Computed values

* amorphous InGaZnO4, Zn atom (bonded to 4 O; 3.88 Å from the defect) at interstitial H (charge +1; as a hydroxyl; nearest metals Zn at 2.2 Å, Ga at 2.4 Å, In at 2.7 Å, Ga at 2.8 Å and In at 2.9 Å): DFT (r2SCAN) (remark: such values missed their lab check; a learned potential made the glass) quadrupole coupling C_Q of ⁶⁷Zn -18.3 MHz, field-gradient asymmetry η 0.83